compound & space group & functional & E$_f$ [eV per atom] \\
\hline
Sc$_{16}$AlGe$_{15}$O$_{56}$ & R-3m & r2SCAN & -2.79 \\
Tb$_4$Pb$_2$C & I4/mmm & r2SCAN & -0.75 \\
K$_2$Ag$_2$SnTe$_4$ & Fmm2 & r2SCAN+rVV10 & -0.59 \\
Ag2ZnSnS4 & I-4 & r2SCAN+rVV10 & -0.48 \\
Hf$_{15}$PdC$_8$N$_8$ & P1 & r2SCAN & -1.42 \\
Na$_2$Ti$_{12}$O$_{25}$ & P1 & r2SCAN+U & -3.20 \\
CuTiF$_6$ & P-1 & r2SCAN+rVV10 & -3.00 \\
Hf$_4$MnZn$_3$ & P4/mmm & r2SCAN & -0.22 \\
NiSnCl$_6$ & P-31c & r2SCAN+U+rVV10 & -1.11 \\
olivine-type Mn$_2$SiS$_4$ & Pnma & r2SCAN & -0.98 \\
defect chalcopyrite HgGa$_2$S$_4$ & - & r2SCAN+rVV10 & -0.68 \\
Gd$_2$SbO$_2$ & I4/mmm & r2SCAN & -2.90 \\